1. a-In–Ga–Zn–O with cation ratio In:Ga:Zn = 2:1:1, O atom (bonded to 2 In and 1 Zn; 3.30 Å from the defect) at an O vacancy holding one H (charge -1; as H on metal; the missing O was bonded to 4 In; nearest metals In at 1.9 Å, In at 2.4 Å, In at 2.7 Å, In at 2.9 Å and In at 3.5 Å): DFT (r2SCAN) (remark: such values missed their lab check; a learned potential made the glass; it may ionize in a larger cell; metals trap two of the electrons, and in HSE06 such forms are almost never as stable as charge +1) ¹⁷O NMR quadrupolar coupling parameter C_Q -3.71 MHz, asymmetry parameter η of the electric field gradient tensor 0.71
2. one carbon atom introduced into the amorphous TiSi structure, in one cell, at the highest saddle of the easiest endless path, with nearby atoms Si 1.80, Ti 1.99, Ti 2.12, Ti 2.15 Å away, without zero-point energy: DFT (r2SCAN) (remark: not checked against measurements; for H in metallic glasses such barriers are mostly above the measured ones; a learned potential made the glass) activation energy of permeation (per atom, from diamond) 1.50 eV, energy barrier to diffusion E_diff 2.26 eV
3. Mo(110), with half a layer of O in threefold hollows (2×1), surface Mo atom (bonded to O and 10 Mo, and to 2 C of the adsorbate; 1.0 Å below the adsorbate-free surface's top heavy atom) beside intact adsorbed (benzene)(1,3-cyclohexadiene)ruthenium, coverage 0.89 per nm²: r²SCAN+rVV10 (remark: partly dissociated, with a bond stretched by over 18%; at best metastable, as a reacted form is lower) internuclear distance of the molybdenum-oxygen bond 2.14 Å, length of the shortest molybdenum–molybdenum bond 2.56 Å, maximum Mo–Mo bond length 3.29 Å, shortest Mo–C bond length to the adsorbate 2.31 Å, longest Mo–C bond length to the adsorbate 2.44 Å
4. RuCl2(CO)3(ad) + Al(CH3CH(CH2)CH3)2(ad) → RuCl(CO)3(ad) + Al(CH3CH(CH2)CH3)2Cl(ad) on RuAl(100) (Al-terminated): harmonic transition-state theory on rev-vdW-DF2 (remark: this method missed its lab check on barriers) log10 of the forward rate constant in s⁻¹ at 200 °C, per site at unit coverages 6.8, log10 of the forward rate constant in s⁻¹ at 300 °C, per site at unit coverages 7.9, log10 of the forward rate constant in s⁻¹ at 400 °C, per site at unit coverages 8.6, base-10 logarithm of the per-site reverse rate constant in s⁻¹ at 300 °C and unit coverages -1.9
5. polar orthorhombic (Pca21) ZrO2 with Gd on 6.25% of the cation sites and compensating vacancies on 1.56% of the O sites, (001) film at +3% biaxial strain, one quasi-random Zr30Gd2O63 cell: DFT (PBEsol) (remark: not checked against measurements) mean static relative permittivity at constant strain 31.5, κ along the surface normal of the film (static, fixed strain) 33.6, one third of the trace of the optical dielectric tensor 5.41, static dielectric constant for E ∥ a (long axis), clamped cell 24.2, constant-strain static dielectric constant, b-axis component 36.7, clamped static relative permittivity along the polar axis c 33.6
6. gaseous BMe(NH3)⁺, doublet, cation of: ammine(methyl)boron: ωB97X-D3(BJ) zero-point vibrational energy 2.119 eV
7. lone Ru adatom on the Pt-alloyed Cu(111) surface, with Pt in 25% of top-layer sites: r²SCAN+rVV10 (remark: not checked against measurements; the added element's arrangement is assumed) adatom migration barrier for hopping in the most favourable direction 0.137 eV
8. polar Pca2₁ HfO2 with cation-site fractions of 6.25% Lu and 6.25% Ta, zero external stress, one special quasi-random Hf28Lu2Ta2O64 cell, domain-wall-free switching with interchange of the spacer and polar layers: r²SCAN+rVV10 (remark: not checked against measurements) ΔE between final and initial polarization states, E_final − E_initial, with dopants kept on their original sites -1.3 meV per formula unit, switched charge density along c divided by two (Ps) 54.0 μC/cm2
9. a-In–Ga–Zn–O with cation ratio In:Ga:Zn = 2:2:1, O atom (of a hydroxyl; neighbours Ga at 1.99 Å (which has 4 O), In at 2.24 Å (6 O), In at 2.25 Å (6 O); H at 0.988 Å; 0.99 Å from the defect) at interstitial H (charge +1; as a hydroxyl; nearest metals In at 2.6 Å, Ga at 2.6 Å, In at 2.7 Å, Ga at 2.7 Å and Ga at 3.0 Å), broadened by 1 eV, energy scale aligned to the experimental peak of ZnO: r²SCAN with a full core hole (remark: such values missed their lab check; a learned potential made the glass) E_onset (O K-edge, σ = 0.25 Mb) 534.04 eV, center of mass of the O K-edge XAS spectrum between 528 and 548 eV 539.44 eV, energy position of peak 1 of 2 in the O K-edge X-ray absorption near-edge structure 535.8 eV, E_peak (O K-edge XAS, 2nd of 2 peaks) 539.3 eV
10. the gas-phase ligand exchange NbBr5 + AlH3 → NbHBr4 + AlH2Br: CCSD(T)//ωB97X-D3(BJ) (remark: not checked against measurements) enthalpy change of the reaction at 298 K -65.7 kJ/mol
11. amorphous InGaZnO4, In atom (bonded to 5 O and 1 H; to 6 O without the defect; 2.13 Å from the defect) at an O vacancy holding one H (charge +1; as H on metal; the missing O was bonded to 2 In, 1 Ga and 1 Zn; nearest metals Ga at 1.7 Å, In at 2.4 Å, Zn at 2.6 Å, In at 2.8 Å and Zn at 3.2 Å): LAK on r²SCAN geometries (remark: such values missed their lab check, which had only other elements; a learned potential made the glass) C_Q (e²qQ/h) of ¹¹⁵In 197 MHz
12. gas-phase EI fragmentation SnF3Cl + e⁻ → [SnF3]⁺ + Cl + 2e⁻: ωB97M-V//ωB97X-D3(BJ) (remark: not checked against measurements) thermochemical threshold at 0 K 13.69 eV
13. amorphous In-Ga-O with In:Ga = 1:1, O atom (bonded to 4 In; 2.67 Å from the defect) at an O vacancy (charge +2; the missing O was bonded to 2 In and 1 Ga; nearest metals In at 2.1 Å, Ga at 2.5 Å, In at 2.6 Å, In at 3.2 Å and In at 3.3 Å): LAK on r²SCAN geometries (remark: such values missed their lab check; a learned potential made the glass; includes a lasting rearrangement of the glass) ¹⁷O NMR quadrupolar coupling parameter C_Q 2.57 MHz
14. gaseous MnCp(CO)2(PEt3): PBE0-D3(BJ) dipole moment 4.24 D, HOMO energy, E_HOMO -5.80 eV, theoretical E_gap (HOMO-LUMO) 5.41 eV, zero-point vibrational correction 801.4 kJ/mol, S°(298 K) 591 J/(mol K), calculated harmonic wavenumber of the strongest IR absorption band 1994 1/cm
15. Hf-site Al at the (011) head-to-tail 90° domain boundary in ferroelectric Pca21 HfO2, twin by axis permutation (a,c,b), exchanging b and c, net defect charge -1, position (0.5, 0.5, 0) in the nonpolar prototype cell, A_wall = 74 Å² per defect: r²SCAN+rVV10 (remark: not checked against measurements; the two domains differ here, though by symmetry they shouldn't; the periodic cell distorts the wall's potential step; uncorrected for its images' field, which can attract the wall) unsigned energy difference of the defect between the two domains 0.034 eV
16. the reaction Si(CH3)3* → Si(CH3)2* + CH3* on Al-terminated θ-CuAl2(001): optB88-vdW//rev-vdW-DF2 (remark: the same calculation in rev-vdW-DF2 missed its lab check) forward barrier Ea,fwd, referenced to the adsorbed reactant 1.00 eV